Calculated properties

aqueous GeH2(SiH3)-SiH3 + HF2⁻ reaction (Ge–Si cleavage, SiGe cluster model), with 6 extra water molecules treated explicitly, 1 mol L⁻¹ etchant, direct pathway involving no adduct by ωB97M-V/SMD//B3LYP-D4 (remark: this method missed its lab check; ωB97M-V's barriers for Ge and SiGe are far above those from measured etch rates) → gas-phase electronic energy term in the Gibbs free energy barrier ΔG‡ at 25 °C 116.8 kJ mol⁻¹, ΔΔG‡_solv (continuum model, 25 °C) 8.0 kJ mol⁻¹, zero-point component ΔE_ZPE of the Gibbs activation energy at 25 °C -9.1 kJ mol⁻¹, thermal contribution to the activation enthalpy (excluding zero-point energy) at 25 °C 5.8 kJ mol⁻¹, entropy correction (-TΔS) to the Gibbs activation energy at 25 °C 40.1 kJ mol⁻¹
aqueous cleavage of the Si-N bond of Si(OSiH3)2(NH2)-NHSiH3 (a cluster model of silicon oxynitride) by HO2⁻ (keeping its O-O bond), with 3 extra explicit water molecules and 1 M etchant, via an associative route by ωB97M-V/SMD//B3LYP-D4 (remark: this method missed its lab check; probably overstates the barrier, as another protonated group would leave first; ωB97M-V's Si-N barriers are far below those from measured etch rates) → gas-phase electronic energy term in the Gibbs free energy barrier ΔG‡ at 25 °C 31.0 kJ mol⁻¹, ΔΔG‡_solv (continuum model, 25 °C) 14.5 kJ mol⁻¹, zero-point component ΔE_ZPE of the Gibbs activation energy at 25 °C -7.1 kJ mol⁻¹, thermal contribution to the activation enthalpy (excluding zero-point energy) at 25 °C -0.9 kJ mol⁻¹, entropy correction (-TΔS) to the Gibbs activation energy at 25 °C 1.9 kJ mol⁻¹
Zr-N bond breaking by aqueous HCl etchant on surface-oxidized Zr nitride (surface cluster model Zr(OH)3-NHZr(OH)3), route starting with metal binding of the new group, in 1 M pre-associated etchant with 3 extra explicit solvent waters by ωB97M-V/SMD//B3LYP-D4 (remark: this method missed its lab check; the metal has fewer neighbors than in many solids, so may react far more easily than its film; the metal may hold too few waters; ωB97M-V's barriers on metals are below measured ones; forms with a further bridge, which can be much lower, were left out) → gas-phase electronic energy term in the Gibbs free energy barrier ΔG‡ at 25 °C 69.0 kJ mol⁻¹, ΔΔG‡_solv (continuum model, 25 °C) -12.7 kJ mol⁻¹, zero-point component ΔE_ZPE of the Gibbs activation energy at 25 °C -6.7 kJ mol⁻¹, thermal contribution to the activation enthalpy (excluding zero-point energy) at 25 °C -0.4 kJ mol⁻¹, entropy correction (-TΔS) to the Gibbs activation energy at 25 °C -1.3 kJ mol⁻¹
H3PO4 attack on a Si(OH)F2-OSiH3 cluster representing SiO2 with Si–O bond rupture in aqueous medium, 1 extra explicit H2O, etchant concentration 1 mol/L, stepwise via adduct by ωB97M-V/SMD//B3LYP-D4 (remark: this method missed its lab check) → gas-phase electronic energy term in the Gibbs free energy barrier ΔG‡ at 25 °C 23.4 kJ mol⁻¹, ΔΔG‡_solv (continuum model, 25 °C) -35.9 kJ mol⁻¹, zero-point component ΔE_ZPE of the Gibbs activation energy at 25 °C 10.2 kJ mol⁻¹, thermal contribution to the activation enthalpy (excluding zero-point energy) at 25 °C -2.0 kJ mol⁻¹, entropy correction (-TΔS) to the Gibbs activation energy at 25 °C 57.1 kJ mol⁻¹
HF attack on an Y(OH)2(H2O)-OY(OH)2(H2O) cluster representing Y2O3 with Y–O bond rupture in aqueous medium, 3 added explicit waters, c(etchant) = 1 mol/L, via initial addition of the new group to the metal by ωB97M-V/SMD//B3LYP-D4 (remark: this method missed its lab check; the metal has fewer neighbors than in many solids, so may react far more easily than its film; the metal may hold too few waters; ωB97M-V's barriers on metals are below measured ones; forms with a further bridge, which can be much lower, were left out) → gas-phase electronic energy term in the Gibbs free energy barrier ΔG‡ at 25 °C 36.3 kJ mol⁻¹, ΔΔG‡_solv (continuum model, 25 °C) -4.0 kJ mol⁻¹, zero-point component ΔE_ZPE of the Gibbs activation energy at 25 °C 2.6 kJ mol⁻¹, thermal contribution to the activation enthalpy (excluding zero-point energy) at 25 °C -6.5 kJ mol⁻¹, entropy correction (-TΔS) to the Gibbs activation energy at 25 °C 15.5 kJ mol⁻¹
aqueous cleavage of the Si-N bond of Si(OPO(OH)2)(OH)2-NHSiH3 (a cluster model of nitride in phosphoric acid) by F⁻ with NH4⁺, 3 extra explicit H2O, [preassociated etchant] = 1 M, associative mechanism by ωB97M-V/SMD//B3LYP-D4 (remark: this method missed its lab check; a deeper minimum may come first, from which it would be higher; ωB97M-V's Si-N barriers are far below those from measured etch rates) → gas-phase electronic energy term in the Gibbs free energy barrier ΔG‡ at 25 °C 73.3 kJ mol⁻¹, ΔΔG‡_solv (continuum model, 25 °C) -50.5 kJ mol⁻¹, zero-point component ΔE_ZPE of the Gibbs activation energy at 25 °C 9.6 kJ mol⁻¹, thermal contribution to the activation enthalpy (excluding zero-point energy) at 25 °C -3.8 kJ mol⁻¹, entropy correction (-TΔS) to the Gibbs activation energy at 25 °C 8.6 kJ mol⁻¹
aqueous Ge(SiH3)(OH)2-SiH3 + HF2⁻ reaction (Ge–Si cleavage, SiGe cluster model), with 6 extra explicit water molecules and 1 M etchant, via an associative route by ωB97M-V/SMD//B3LYP-D4 (remark: this method missed its lab check; ωB97M-V's barriers for Ge and SiGe are far above those from measured etch rates) → gas-phase electronic energy term in the Gibbs free energy barrier ΔG‡ at 25 °C 35.4 kJ mol⁻¹, ΔΔG‡_solv (continuum model, 25 °C) 46.9 kJ mol⁻¹, zero-point component ΔE_ZPE of the Gibbs activation energy at 25 °C 2.9 kJ mol⁻¹, thermal contribution to the activation enthalpy (excluding zero-point energy) at 25 °C -0.9 kJ mol⁻¹, entropy correction (-TΔS) to the Gibbs activation energy at 25 °C 55.8 kJ mol⁻¹
neutral Sc–O bond hydrolysis in Sc(OH)F(H2O)–OSc(OH)2(H2O) (Sc2O3 cluster model) in water, hydrolytic cleavage in neat water with 3 additional explicit waters by ωB97M-V/SMD//B3LYP-D4 (remark: this method missed its lab check; the metal has fewer neighbors than in many solids, so may react far more easily than its film; the metal may hold too few waters; ωB97M-V's barriers on metals are below measured ones; forms with a further bridge, which can be much lower, were left out) → gas-phase electronic energy term in the Gibbs free energy barrier ΔG‡ at 25 °C 40.7 kJ mol⁻¹, ΔΔG‡_solv (continuum model, 25 °C) 0.4 kJ mol⁻¹, zero-point component ΔE_ZPE of the Gibbs activation energy at 25 °C -1.3 kJ mol⁻¹, thermal contribution to the activation enthalpy (excluding zero-point energy) at 25 °C -4.6 kJ mol⁻¹, entropy correction (-TΔS) to the Gibbs activation energy at 25 °C 8.6 kJ mol⁻¹
neutral Ge–Si bond hydrolysis in GeH2(SiH3)–SiH3 (SiGe cluster model) in water, 2 additional explicit water molecules, pure water, direct pathway without an adduct by ωB97M-V/SMD//B3LYP-D4 (remark: this method missed its lab check; ωB97M-V's barriers for Ge and SiGe are far above those from measured etch rates) → gas-phase electronic energy term in the Gibbs free energy barrier ΔG‡ at 25 °C 168.9 kJ mol⁻¹, ΔΔG‡_solv (continuum model, 25 °C) -6.2 kJ mol⁻¹, zero-point component ΔE_ZPE of the Gibbs activation energy at 25 °C 3.1 kJ mol⁻¹, thermal contribution to the activation enthalpy (excluding zero-point energy) at 25 °C -2.2 kJ mol⁻¹, entropy correction (-TΔS) to the Gibbs activation energy at 25 °C 46.0 kJ mol⁻¹
aqueous scission of the germanium–oxygen bond in Ge(OH)-OGeOH (a molecular model for GeO) by HF in the presence of H3O⁺, 3 extra explicit H2O, [preassociated etchant] = 1 M, associative mechanism by ωB97M-V/SMD//B3LYP-D4 (remark: this method missed its lab check) → gas-phase electronic energy term in the Gibbs free energy barrier ΔG‡ at 25 °C 49.1 kJ mol⁻¹, ΔΔG‡_solv (continuum model, 25 °C) -22.0 kJ mol⁻¹, zero-point component ΔE_ZPE of the Gibbs activation energy at 25 °C -3.1 kJ mol⁻¹, thermal contribution to the activation enthalpy (excluding zero-point energy) at 25 °C 2.3 kJ mol⁻¹, entropy correction (-TΔS) to the Gibbs activation energy at 25 °C -4.3 kJ mol⁻¹
H3O⁺-assisted aqueous reaction of H3PO4 with the low-k SiOCH model cluster Si(CH3)(OH)2-OSi(OH)3 that breaks the Si–O bond, 3 extra explicit H2O, [preassociated etchant] = 1 M, associative mechanism by ωB97M-V/SMD//B3LYP-D4 (remark: this method missed its lab check) → gas-phase electronic energy term in the Gibbs free energy barrier ΔG‡ at 25 °C -13.1 kJ mol⁻¹, ΔΔG‡_solv (continuum model, 25 °C) 14.2 kJ mol⁻¹, zero-point component ΔE_ZPE of the Gibbs activation energy at 25 °C 16.6 kJ mol⁻¹, thermal contribution to the activation enthalpy (excluding zero-point energy) at 25 °C -1.5 kJ mol⁻¹, entropy correction (-TΔS) to the Gibbs activation energy at 25 °C 62.4 kJ mol⁻¹
breaking of the Ge-O bond in a cluster model of GeO2, Ge(OH)3-OGe(OH)3, on reaction with F⁻ in the aqueous phase, with 6 extra explicit water molecules and 1 M etchant, via an associative route by ωB97M-V/SMD//B3LYP-D4 (remark: this method missed its lab check) → gas-phase electronic energy term in the Gibbs free energy barrier ΔG‡ at 25 °C 60.5 kJ mol⁻¹, ΔΔG‡_solv (continuum model, 25 °C) 1.5 kJ mol⁻¹, zero-point component ΔE_ZPE of the Gibbs activation energy at 25 °C -4.4 kJ mol⁻¹, thermal contribution to the activation enthalpy (excluding zero-point energy) at 25 °C -1.4 kJ mol⁻¹, entropy correction (-TΔS) to the Gibbs activation energy at 25 °C 1.2 kJ mol⁻¹
Ga–P oxidation by H2O2(aq) in GaP modeled as the Ga(OH)2(H2O)-PH2 cluster, with 1 more explicit water and 1 M etchant, oxidation over multiple steps by ωB97M-V/SMD//B3LYP-D4 (remark: this method missed its lab check; B3LYP-D4 and ωB97M-V disagree, so the saddle may be misplaced; probably too high, as this functional overestimates saddles with a long O-O bond; the metal has fewer neighbors than in many solids, so may react far more easily than its film; the metal may hold too few waters; ωB97M-V's barriers on metals are below measured ones) → gas-phase electronic energy term in the Gibbs free energy barrier ΔG‡ at 25 °C -28.8 kJ mol⁻¹, ΔΔG‡_solv (continuum model, 25 °C) 78.7 kJ mol⁻¹, zero-point component ΔE_ZPE of the Gibbs activation energy at 25 °C -0.6 kJ mol⁻¹, thermal contribution to the activation enthalpy (excluding zero-point energy) at 25 °C -3.7 kJ mol⁻¹, entropy correction (-TΔS) to the Gibbs activation energy at 25 °C 55.7 kJ mol⁻¹
H3PO4 attack on a Ga(NH2)2(NH3)-NHGa(NH2)2(NH3) cluster representing GaN with Ga–N bond rupture in aqueous medium, 3 added explicit waters, c(etchant) = 1 mol/L, via initial addition of the new group to the metal by ωB97M-V/SMD//B3LYP-D4 (remark: this method missed its lab check; the metal has fewer neighbors than in many solids, so may react far more easily than its film; the metal may hold too few waters; ωB97M-V's barriers on metals are below measured ones; forms with a further bridge, which can be much lower, were left out) → gas-phase electronic energy term in the Gibbs free energy barrier ΔG‡ at 25 °C 44.3 kJ mol⁻¹, ΔΔG‡_solv (continuum model, 25 °C) 3.6 kJ mol⁻¹, zero-point component ΔE_ZPE of the Gibbs activation energy at 25 °C -5.5 kJ mol⁻¹, thermal contribution to the activation enthalpy (excluding zero-point energy) at 25 °C -0.1 kJ mol⁻¹, entropy correction (-TΔS) to the Gibbs activation energy at 25 °C -0.3 kJ mol⁻¹
hydrolytic cleavage of the Si-C bond in aqueous SiF3-CH3 (a cluster representing a low-k OSG dielectric), microsolvated by 6 additional waters, in pure water, associative channel by ωB97M-V/SMD//B3LYP-D4 (remark: this method missed its lab check) → gas-phase electronic energy term in the Gibbs free energy barrier ΔG‡ at 25 °C 107.0 kJ mol⁻¹, ΔΔG‡_solv (continuum model, 25 °C) -12.5 kJ mol⁻¹, zero-point component ΔE_ZPE of the Gibbs activation energy at 25 °C -0.4 kJ mol⁻¹, thermal contribution to the activation enthalpy (excluding zero-point energy) at 25 °C -3.6 kJ mol⁻¹, entropy correction (-TΔS) to the Gibbs activation energy at 25 °C 54.8 kJ mol⁻¹
aqueous cleavage of the Si-O bond of Si((CH2)3NH2)(OH)2-OSiH3 (a cluster model of a low-k film or a silane's monolayer) by acid hydrolysis with H3O⁺, with 3 extra explicit water molecules and 1 M etchant, via an associative route by ωB97M-V/SMD//B3LYP-D4 (remark: this method missed its lab check) → gas-phase electronic energy term in the Gibbs free energy barrier ΔG‡ at 25 °C 180.0 kJ mol⁻¹, ΔΔG‡_solv (continuum model, 25 °C) -101.0 kJ mol⁻¹, zero-point component ΔE_ZPE of the Gibbs activation energy at 25 °C 2.4 kJ mol⁻¹, thermal contribution to the activation enthalpy (excluding zero-point energy) at 25 °C -4.7 kJ mol⁻¹, entropy correction (-TΔS) to the Gibbs activation energy at 25 °C 12.4 kJ mol⁻¹
the aqueous oxidation of the Si-H bond of Si(SiH3)2(OH)-H (a cluster model of silicon) by H2O2 with NH3, 3 further explicit waters, etchant at 1 mol/L, its parts already together, multistep oxidation by ωB97M-V/SMD//B3LYP-D4 (remark: this method missed its lab check) → gas-phase electronic energy term in the Gibbs free energy barrier ΔG‡ at 25 °C 86.9 kJ mol⁻¹, ΔΔG‡_solv (continuum model, 25 °C) -48.2 kJ mol⁻¹, zero-point component ΔE_ZPE of the Gibbs activation energy at 25 °C 5.0 kJ mol⁻¹, thermal contribution to the activation enthalpy (excluding zero-point energy) at 25 °C -1.2 kJ mol⁻¹, entropy correction (-TΔS) to the Gibbs activation energy at 25 °C 57.4 kJ mol⁻¹
breaking of the Ti-O bond in a cluster model of TiO2, Ti(OH)3-OTi(OH)3, on reaction with F⁻ in the aqueous phase, 3 added explicit waters, c(etchant) = 1 mol/L, via initial addition of the new group to the metal by ωB97M-V/SMD//B3LYP-D4 (remark: this method missed its lab check; the metal has fewer neighbors than in many solids, so may react far more easily than its film; the metal may hold too few waters; ωB97M-V's barriers on metals are below measured ones; forms with a further bridge, which can be much lower, were left out) → gas-phase electronic energy term in the Gibbs free energy barrier ΔG‡ at 25 °C 161.7 kJ mol⁻¹, ΔΔG‡_solv (continuum model, 25 °C) -121.4 kJ mol⁻¹, zero-point component ΔE_ZPE of the Gibbs activation energy at 25 °C -3.1 kJ mol⁻¹, thermal contribution to the activation enthalpy (excluding zero-point energy) at 25 °C -1.0 kJ mol⁻¹, entropy correction (-TΔS) to the Gibbs activation energy at 25 °C 3.7 kJ mol⁻¹
aqueous cleavage of the Si-O bond of Si(CH3)(OH)2-OSiH3 (a cluster model of a low-k organosilicate) by water (helped by F⁻), with 3 extra explicit water molecules and 1 M etchant, via an associative route by ωB97M-V/SMD//B3LYP-D4 (remark: this method missed its lab check) → gas-phase electronic energy term in the Gibbs free energy barrier ΔG‡ at 25 °C -50.1 kJ mol⁻¹, ΔΔG‡_solv (continuum model, 25 °C) 65.0 kJ mol⁻¹, zero-point component ΔE_ZPE of the Gibbs activation energy at 25 °C 9.0 kJ mol⁻¹, thermal contribution to the activation enthalpy (excluding zero-point energy) at 25 °C -6.3 kJ mol⁻¹, entropy correction (-TΔS) to the Gibbs activation energy at 25 °C 68.3 kJ mol⁻¹
Si-N bond scission by aqueous HF in SiF3-NHSiF3 (a model cluster for Si3N4), with 3 extra explicit water molecules and 1 M etchant, via an associative route by ωB97M-V/SMD//B3LYP-D4 (remark: this method missed its lab check; ωB97M-V's Si-N barriers are far below those from measured etch rates) → gas-phase electronic energy term in the Gibbs free energy barrier ΔG‡ at 25 °C 30.4 kJ mol⁻¹, ΔΔG‡_solv (continuum model, 25 °C) 5.5 kJ mol⁻¹, zero-point component ΔE_ZPE of the Gibbs activation energy at 25 °C -6.6 kJ mol⁻¹, thermal contribution to the activation enthalpy (excluding zero-point energy) at 25 °C 0.6 kJ mol⁻¹, entropy correction (-TΔS) to the Gibbs activation energy at 25 °C -0.6 kJ mol⁻¹